crystal & symmetry & system & lab value & functional & result \\
\hline
zirconium tungsten titanium silicide ZrW2TiSi4 & Pmm2 & under an applied pressure of 4 GPa & - & PET-OMat-S (machine-learned potential) & average volume per atom 15.4 Å³/atom \\
CaFeCO2 & P4/mmm & - & - & vdW-DF-C09 & heat of formation -1.06 eV per atom \\
body-centered cubic V & - & under an applied pressure of 20 GPa & V (Im-3m) at ambient pressure: density 6 g/cm³ (298 K); V (cubic, Im-3m) at ambient pressure: a = 3.02 Å & DFT-PBE & lattice parameter along the a axis 2.906 Å; density 6.895 g/cm³; average nearest-neighbour interatomic distance 2.517 Å; min. V–1NN distance 2.517 Å; maximum first-shell bond length around vanadium 2.517 Å; relative volume change -8.801 % \\
Pd2PtCo3O6 & C2/m & at 2.5 GPa & - & DFT-PBE & N(E) within ~0.4 eV of E_F 0.303 states/eV per atom \\